{"formula": "HfZr2S6", "sg": "R-3", "case": "2D sheet, layer count 1", "xc": "DFT-LDA", "calculated bandgap [eV]": 1.09}
{"formula": "CrTaC2", "sg": "R-3m", "xc": "PBEsol+DMFT", "max. long-lived d moment (PM state) [Bohr magnetons]": 1.134, "largest instantaneous d-shell moment m_inst [Bohr magnetons]": 2.166}
{"formula": "CaCuSn", "sg": "P-62m", "xc": "GGA-PBEsol", "atomic volume [A^3/atom]": 21.1}
{"formula": "Co2HfSi2", "sg": "I4/mmm", "case": "Fe at the Co position (Fe_Co), on 1 of 10 sublattice sites", "xc": "mBEEF", "remark": "doubtful: it includes the strain energy of another functional's geometry", "substitutional energy [eV]": 0.43}